Calculated properties

| formula | case | method | remark | E$_{TS}$(covered) − E$_{TS}$(clean), both relative to the gas phase [eV] |
|---|---|---|---|---|
| the reaction MoF6* → MoF5* + F* on Mo(110) precovered with 5.3 CH3 per nm² | 1.12 nm² cell | rev-vdW-DF2 | this method missed its lab check on clean surfaces' barriers; the barrier may be too high, as the path starts above the reactants' lowest state; it binds differently on the clean surface; the clean surface's value is doubtful | -0.20 |
| reaction Ru(PhEt)(chd)* → Ru(chd)* + PhEt* on Ru(0001) precovered with 0.6 PhEt per nm² | 1.59 nm² cell, PhEt: ethylbenzene, chd: 1,3-cyclohexadiene | RPBE//rev-vdW-DF2 | the clean surface's value is doubtful; DFT didn't follow the whole path | 0.03 |